First-principles data

* (110) CoTi<sub>2</sub>Zn surface (space group P4/mmm), slab thickness = 8.5 Å: GGA-PBEsol net magnetic moment μ 0.14 Bohr magnetons per atom
* Co<sub>2</sub>O<sub>6</sub>SnTi (space group R3): MACE-MPA-0 (machine-learned potential) G<sub>Hill</sub> 58.88 GPa, Hill Young's modulus E<sub>H</sub> 157.7 GPa, ω<sub>max</sub>(Γ) of the simulation cell 632.0 cm^-1, mixing enthalpy with respect to R-3 CoTiO<sub>3</sub> and R-3 CoSnO<sub>3</sub> 27.34 meV atom⁻¹, Voigt-Reuss-Hill Poisson ratio ν<sub>VRH</sub> 0.339, polycrystalline longitudinal sound velocity 6.569 km/s
* GeNi<sub>2</sub>Sr (space group P6<sub>3</sub>/mmc), Ag dopant on a Ni site, 1/16 substitution: GGA-PBEsol substitution energy E<sub>sub</sub> 0.70 eV
* (001) C<sub>2</sub>Nb<sub>2</sub>V surface (space group C2/m), slab thickness = 16.5 Å: r²SCAN calculated E<sub>g</sub> 0.00 eV
* (0001) Cu<sub>3</sub>Ti surface (space group P6<sub>3</sub>/mmc), slab thickness = 8.3 Å: optB86b-vdW work function 4.61 eV
* hexagonal B<sub>2</sub>Hf, Ir dopant on a Hf site, 1/8 substitution: v2-sregTM electronic density of states near the Fermi level (within about 0.4 eV) 0.201 states/eV per atom
* As<sub>2</sub>NiSr (space group Cmcm): r²SCAN lattice parameter a 4.430 Å, b-axis length 16.36 Å, length of lattice vector c 4.413 Å, ρ 6.152 g/cm³, average distance from each atom to its closest neighbor 2.591 Å, minimum interatomic distance 2.359 Å
* SeTe<sub>5</sub>Zn<sub>6</sub> (space group Cm), neutral Zn-site vacancy (site 3 of 6), supercell size: 36 atoms, reference: pure elements: HSE (remark: doubtful: it includes the strain energy of another functional's geometry) formation energy E<sub>f</sub> 3.30 eV
* MgLa2CoC (space group P4/mmm), neutral C interstitial, 30-atom cell: r²SCAN largest displacement magnitude among host-lattice atoms 0.876 Å
* Cd<sub>3</sub>Ga<sub>2</sub>GeO<sub>8</sub> (space group Cm), neutral O-site vacancy (site 5 of 8), supercell size: 28 atoms, reference: pure elements: HSE (remark: doubtful: it includes the strain energy of another functional's geometry) formation energy E<sub>f</sub> 2.73 eV
* Ir<sub>5</sub>P<sub>2</sub>Y<sub>2</sub> (space group P4/mmm), neutral interstitial P, periodic cell with 36 atoms: HSE electronic density of states near the Fermi level (within about 0.4 eV) 0.190 states/eV per atom
* (110) AuInSe<sub>3</sub>Sn surface (space group Cmcm), slab thickness = 11.5 Å: PET-OMat-S (machine-learned potential) surface energy 0.22 J m⁻²
* zeta′-Au<sub>5</sub>Sn: optB88-vdW electronic density of states near the Fermi level (within about 0.4 eV) 0.280 states/eV per atom
* Al<sub>3</sub>AuNi<sub>4</sub> (space group P4/mmm), In dopant on an Al site (site 1 of 3), 1/12 substitution: r²SCAN lattice parameter a 3.949 Å, length of lattice vector c 6.414 Å, doped-site bond distance d<sub>avg</sub>, averaged over the 8 nearest neighbours 2.538 Å, lattice volume change on a per-atom basis 1.905 %
* Al<sub>7</sub>AsP<sub>6</sub> (space group Imm2): HSE calculated maximum bandgap in the neighbourhood of the Fermi energy 2.099 eV, calculated gap between the highest occupied and lowest unoccupied levels 2.099 eV
* Ag<sub>9</sub>Ga<sub>2</sub>Sn<sub>16</sub> (space group Cm), dopants on mutually distant sites: HSE electronic density of states near the Fermi level (within about 0.4 eV) 0.347 states/eV per atom
* perovskite AlCTi<sub>3</sub>: SCAN electronic density of states near the Fermi level (within about 0.4 eV) 0.640 states/eV per atom
* Nb2AsP (space group C2), neutral Nb vacancy (site 2 of 4), 36-atom cell: rSCAN calculated gap between the highest occupied and lowest unoccupied levels 0.000 eV
* AsO<sub>6</sub>PSc<sub>2</sub> (space group R3m): HSE calculated E<sub>g</sub> 4.97 eV
* Ge<sub>3</sub>Nb<sub>4</sub>SiW<sub>2</sub> (space group Amm2): MACE-MPA-0 (machine-learned potential) B<sub>0</sub> 205 GPa
* (101) FeIn<sub>2</sub>Se<sub>4</sub> surface (space group I-42m), slab thickness = 5.1 Å: DFT-LDA work function 5.03 eV
* Cd3HgSeTe3 (space group P3m1), Sb substituting for Te (next to 4 Cd), 1 in 12: PBEsol+D3 (remark: doubtful: it includes the strain energy of another functional's geometry) substitution energy E<sub>sub</sub> 1.45 eV
* VMoF6 (space group R-3), (10-10) surface, 7.4 Å film: HSE surface energy 0.85 J m⁻²
* NiNb2S6 (space group C2/m), neutral Ni interstitial, 27-atom cell: vdW-DF-cx electronic density of states near the Fermi level (within about 0.4 eV) 0.287 states/eV per atom, spin polarization near the Fermi level -8.60 %, total spin magnetic moment of the cell 0.824 Bohr magnetons, maximum local spin moment 0.623 Bohr magnetons
* TiNiGe2 (space group P4/nmm): HISS calculated E<sub>g</sub> 0.00 eV
* Ca3BPO3 (space group P63/mmc), neutral P-on-B antisite, 48-atom cell: r²SCAN average displacement of first-nearest-neighbor atoms away from the defect site 0.052 Å, largest displacement magnitude among host-lattice atoms 0.136 Å
* Ga<sub>8</sub>S<sub>3</sub>SeTe<sub>4</sub> (space group Pm), Br dopant on a Te site (site 4 of 4), 1/8 substitution: HSE06+D3(BJ) calculated gap between the highest occupied and lowest unoccupied levels 0.000 eV
* (001) perovskite CrInO<sub>3</sub> surface, slab thickness = 5.2 Å: PBEsol+DMFT (remark: not the ground state) largest long-lived d-shell local moment in the paramagnetic state 2.881 Bohr magnetons, max. d-shell μ<sub>inst</sub> 3.024 Bohr magnetons
* BaSrPtO3 (space group C2/m), (100) surface, 19.4 Å film: GGA-PBEsol ionisation energy 2.14 eV
* (100) AgBr<sub>4</sub>ClPb<sub>2</sub> surface (space group C2/m), slab thickness = 5.9 Å: PBEsol+D3(BJ) (remark: doubtful: it includes the strain energy of another functional's geometry) surface energy 0.50 J m⁻²
* (11-20) Co<sub>2</sub>Ni<sub>7</sub> surface (space group P-31m), slab thickness = 8.5 Å: HSE12 (remark: doubtful: the run may have ended in a false, metastable or unconverged electronic or spin state) electronic density of states near the Fermi level (within about 0.2 eV) 0.166 states/eV per atom, spin polarization near the Fermi level 17.69 %, maximum local spin moment 2.206 Bohr magnetons
* In2AlAs3 (space group P63mc), (10-10) surface, 7.3 Å film: DFT-LDA EA 4.07 eV